{"formula": "monoclinic TlGeCl3", "sg": "No. 11", "xc": "r²SCAN+rVV10", "highest Γ-point phonon frequency without LO–TO splitting [1/cm]": 319, "dS/dΩ of the strongest Raman line within 120–400 cm⁻¹ [10⁻⁹ per cm and steradian]": 406.1, "combined scattering efficiency of all Raman peaks from 120 to 400 cm⁻¹ (longitudinal optical phonons omitted) [10⁻⁹ per cm and steradian]": 1326.7, "peak area of the strongest Raman mode in the 120–400 cm⁻¹ region normalized to the area of the entire spectrum [%]": 23}
{"formula": "orthorhombic TiTaH3", "sg": "No. 25", "xc": "r2SCAN", "highest Γ-point phonon frequency without LO–TO splitting [1/cm]": 1574, "lowest optical phonon frequency [1/cm]": 196, "vibrational frequency of hydrogen moving in phase with its own copies [1/cm]": 1297}
{"formula": "tetragonal Sc2TiIr5B2", "sg": "No. 127", "xc": "r2SCAN", "highest Γ-point phonon frequency without LO–TO splitting [1/cm]": 552, "lowest optical phonon frequency [1/cm]": 88, "vibrational frequency of scandium moving in phase with its own copies [1/cm]": 228}
{"formula": "hexagonal K3Be2ZnSb3", "sg": "No. 187", "xc": "r2SCAN", "highest Γ-point phonon frequency without LO–TO splitting [1/cm]": 438, "wavenumber of the most intense infrared absorption band [1/cm]": 438, "IR intensity ratio I_max/ΣI [%]": 73, "IR intensity of the strongest mode [km/mol per formula unit]": 1616, "volume-normalised total infrared band strength [km/mol per Å³]": 8.44}